- B₆Ca₇O₁₈Zr [R3̄]: r2SCAN meta-GGA crystallographic density D_x 3.05 g/cm3, decomposition energy ΔE_d (compound minus competing phases) 18 meV per atom, cohesive energy E_c 6.53 eV atom⁻¹
- BaN₈Si₆ [Imm2]: the RPA on formation and cohesion (on r²SCAN's orbitals) RPA atomization energy per atom 5.69 eV atom⁻¹, formation energy E_f at the RPA level -1.24 eV atom⁻¹